HfO2 (space group Pca21), Mg on Hf's site, net spin 1 μB at charge +1 and 0 μB at charge 0, in a metastable form at charge 0 by HISS (remark: the same atoms are lower as another defect; this method missed its lab check) -> (+1/0) donor level above the valence band 1.47 eV, (+1/0) donor level below the conduction band 5.50 eV
orthorhombic ZrPbO₃, Zr-site Fe by HSE06 (remark: less sure for a partly filled d or f shell; the host's gap is unsure; this method missed its lab check) -> (−1/−2) double acceptor level above the valence band 2.49 eV, (−1/−2) double acceptor level below the conduction band 1.43 eV
Si-rich a-SiN:H (13% H) containing one added Co atom, mean of per-cell minimum-energy sites by DD-PBE0 on r2SCAN geometries (remark: not checked against measurements; the glass is a bond-switching model; charge or spin leaves the guest in some cells; this method may prefer other sites; an electronic state is unsure) -> (+3/+2) triple donor level above the valence band 0.09 eV
ordered Sc₀.₁₂₅Al₀.₈₇₅N (space group Cm), Sc-site Ce, ordered alloy by r2SCAN with HSE06 band edges (remark: less sure for a partly filled d or f shell; a charge may not be stable; the host's gap may be too narrow; not checked against measurements) -> (0/−1) acceptor level above the valence band 5.30 eV, (0/−1) acceptor level below the conduction band 0.04 eV
CdTe, interstitial P by r2SCAN+rVV10 with HSE06 band edges (remark: a lower state may be missing; spin-orbit coupling matters here, and is left out; a charge may not be stable) -> (+2/+1) double donor level above the valence band 0.03 eV, (+2/+1) double donor level below the conduction band 1.55 eV
ferroelectric Ta₂Bi₂SrO₉, Sr-site Si by HSE06 (remark: the host's gap is unsure) -> (+2/0) transition level above the valence band 3.51 eV, (+2/0) transition level below the conduction band 0.25 eV
4H-SiC, Si-site Mg neighboring the C self-interstitial, at the k site of the Si sublattice, magnetization 1 μB (charge state +1) and 0 μB (charge state 0), metastable geometry in charge state +1 by HISS (remark: this method missed its lab check) -> (+1/0) donor level above the valence band 0.47 eV, (+1/0) donor level below the conduction band 3.21 eV
ordered Hf₀.₅Zr₀.₅O₂ (space group P2₁), O-site Se, ordered alloy, 2a site coordinated by 2 Zr, 1 Hf and 1 O at an average distance of 2.21 Å by G0W0@r2SCAN + r2SCAN relaxation energies (remark: an unsure finite-size correction; the host's gap may be too narrow; not converged with the cell's size; not checked against measurements) -> (+4/+2) transition level above the valence band 1.22 eV
monoclinic Ga₂O₃, Ga-site Ca neighboring O-site F, ground-state configuration in each charge state by DD-r2SCAN (remark: not checked against measurements) -> (+1/0) donor level above the valence band 1.21 eV, pressure coefficient of ε(+1/0) − EV -7 meV/GPa, pressure dependence of the (+1/0) level depth below EC, d(EC − ET)/dP 52 meV/GPa
sapphire (Al₂O₃), Al-site Li, net magnetization 1 μB (q = -1), 0 μB (q = -2) by HSE06 -> (−1/−2) double acceptor level above the valence band 1.46 eV, (−1/−2) double acceptor level below the conduction band 6.65 eV
Si, substitutional Zn neighboring interstitial C, net magnetization 0 μB (q = 0), 1 μB (q = -1), metastable geometry for q = 0 by r²SCAN (remark: the same atoms are lower as another defect; this method missed its lab check) -> (0/−1) acceptor level above the valence band 0.37 eV, (0/−1) acceptor level below the conduction band 0.41 eV
ordered In₀.₁₂₅Al₀.₈₇₅N (space group Cm), N-site Se, alloy with ordered site occupancy, 2a crystallographic site with 4 adjacent aluminum atoms, 1.94 Å away on average by DD-RSH-CAM + a hydrogenic model with r2SCAN's band mass (remark: this method missed its lab check) -> (+1/0) donor level above the valence band 5.16 eV, (+1/0) donor level below the conduction band 0.05 eV